Simulation summary

Task: estimate the HSE06 result for orthorhombic Mg3ZnSeS2Te (Fmm2).
Answer: energy relative to the Pmm2 ordering with 57% unlike pairs -10.51 meV per atom

Task: estimate the BEEF-vdW result for V2TiReS8 (Pmm2) (Pmm2 order with 0% unlike pairs) (remark: doubtful: it includes the strain energy of another functional's geometry).
Answer: energy relative to the Pmm2 ordering with 57% unlike pairs 3.420 meV per atom